HSE06@PBE predicts that ZrGeSi2O8 (space group C2/m) (biaxially strained by +2.4% in the (001) plane, cell otherwise fixed) has a calculated energy band gap of 4.63 eV. DFT-PBE predicts that RuWO5 (space group I4mm) (pressure: 1.5 GPa) has a V/N of 17.1 Å^3/atom. DFT (LDA) predicts that In3GaN3As (space group Pm) (under uniaxial strain of -1.2% in the [100] direction) has a V/N of 16.6 Å^3/atom. SevenNet-0 (machine-learned potential) gives YSc6InN8 (space group C2/m) (under uniaxial strain of +2.4% in the [001] direction) an E_strain of 4.483 meV atom⁻¹ and a σ (uniaxial, tension positive) of 4.828 GPa. DFT-r2SCAN gives ordered CuS0.5Te0.5 (space group P3m1) a V/N of 20.7 Å^3/atom. revTPSS predicts that TiMoAl (space group P3m1) (on the lattice of TiCoAl) has an electronic DOS in a window of about ±0.2 eV centered on the Fermi energy of 1.102 states/eV per atom and a ⟨vF⟩ of 2.347 10⁵ m/s. PBE+D3(BJ) gives AuHg (space group P63/mmc) an electronic DOS in a window of about ±0.2 eV centered on the Fermi energy of 0.240 states/eV per atom and a ⟨vF⟩ of 11.57 10⁵ m/s. revTPSS predicts that Ge3Si3N8 (space group R3) (remark: doubtful) has a directional harmonic mean hole mass ⟨1/mh*⟩⁻¹ of 1.323 m_e. DFT-PBE gives CoRu (space group Pm-3m) (at the lattice parameters of CoFe) a mean NN distance of 2.462 Å and a ⟨d⟩ from the Ru site to its 8 NNs of 2.462 Å. In the lab, BaMoO3 (Pm-3m) shows a formation enthalpy of -1234 kJ/mol. DFT-PBEsol predicts that cubic perovskite BaMoO3 (space group Pm-3m) has a formation energy per atom of -2.49 eV atom⁻¹. DFT-PBEsol gives MnFeNi6 (space group P4/mmm) (+1.5% biaxial strain in the (100) plane) a lattice parameter c of 7.108 Å, a theoretical density of 8.854 g/cm^3, a mean NN distance of 2.457 Å, a shortest Fe–neighbor distance in the first coordination shell of 2.451 Å, a maximum first-shell Fe–neighbour separation r_max of 2.494 Å and a lattice strain perpendicular to the (100) planes of -1.707 %. SevenNet-l3i5 (machine-learned potential) predicts that TiReSi (space group P-62m) (+1% uniaxial strain along [0001]) has a lowest q = 0 optical phonon frequency ν_opt (minus sign if imaginary) of 83.70 cm^-1. DFT-PBE gives InCuSc2O4 (space group P-6m2) a V/N of 13.9 Å^3/atom. PET-OMAD-S+D3(BJ) (machine-learned potential) gives HfGeTi2O8 (space group Pmm2) ([010]–[001] shear strain: +2.25%) (remark: doubtful: it relaxed to a cell whose proportions differ from the given one's by over 8%) an E_strain of -10.34 meV atom⁻¹ and a stress in shear of 3.136 GPa. Experiment gives SnO2 (rutile, P42/mnm) a formation enthalpy of -138.8 kcal/mol, or -2.006 eV/atom. DFT-PBEsol predicts that SnO2 (space group P6222) has a formation energy per atom of -1.31 eV atom⁻¹. DFT-PBEsol predicts that Ta2Mo2CN3 (space group C2/m) has an electronic DOS in a window of about ±0.2 eV centered on the Fermi energy of 0.221 states/eV per atom.